Computed values

Calculations on LaNd2SnO in P4/mmm (+1% biaxial strain in the (001) plane) with HSE yield a mean in-plane stress, positive in tension of 1.383 GPa.

With r²SCAN, we obtain for Ta2Co2Al in P4/mbm (+3% biaxial strain in the (001) plane, other dimensions held) a mean in-plane stress, positive in tension of 12.09 GPa.

With r²SCAN, we obtain for trigonal Zr3Hf2N4 in No. 164 (biaxially strained by +3% in the (0001) plane, cell otherwise fixed) a mean in-plane stress, positive in tension of 14.49 GPa.

Calculations on monoclinic Zr2N2O in No. 12 (+2% (100) biaxial strain) with r²SCAN yield a mean in-plane stress, positive in tension of 6.322 GPa.

Calculations on tetragonal IrCr5 in No. 123 (-1% (100) biaxial strain) with GGA-PBEsol yield a mean in-plane stress, positive in tension of -5.562 GPa.

With GGA-PBEsol, we obtain for orthorhombic Sn4Pd in No. 68 (+2% (001) biaxial strain) a mean in-plane stress, positive in tension of 1.283 GPa.

Calculations on hexagonal GaPdY in No. 189 (-2.4% (0001) biaxial strain) with r²SCAN yield a mean in-plane stress, positive in tension of -1.671 GPa.

With r²SCAN, we obtain for WFe2Ni in P4/mmm (+0.8% biaxial strain in the (001) plane) a mean in-plane stress, positive in tension of 2.474 GPa.

Calculations on tetragonal Ni2Fe3Mn2 in No. 107 (-2% (110) biaxial strain) with GGA-PBEsol (remark: doubtful) yield a mean in-plane stress, positive in tension of -5.631 GPa.

With r²SCAN, we obtain for tetragonal Ti8Sr5Ba3O24 in No. 123 (+3% (110) biaxial strain) a mean in-plane stress, positive in tension of 9.658 GPa.

With r²SCAN, we obtain for monoclinic Ga2S3 in Cc (+3.6% biaxial strain in the (001) plane) a mean in-plane stress, positive in tension of 2.075 GPa.

Calculations on monoclinic Al4In2PSb5 in No. 8 (biaxially strained by -3.6% in the (001) plane, cell otherwise fixed) with r²SCAN yield a mean in-plane stress, positive in tension of -5.714 GPa.

Calculations on Au5Sn in R32 (+1.5% biaxial strain in the (0001) plane) with HSE yield a mean in-plane stress, positive in tension of 1.727 GPa.

Calculations on monoclinic AlGaZn2 in No. 12 (+2.4% (001) biaxial strain) with GGA-PBEsol yield a mean in-plane stress, positive in tension of 1.132 GPa.

With r²SCAN, we obtain for orthorhombic IrCuMo4WTa in No. 25 (+2% (010) biaxial strain) a mean in-plane stress, positive in tension of 9.996 GPa.

With r²SCAN, we obtain for tetragonal In3CuLu4 in No. 123 (+2.4% (001) biaxial strain) a mean in-plane stress, positive in tension of 1.336 GPa.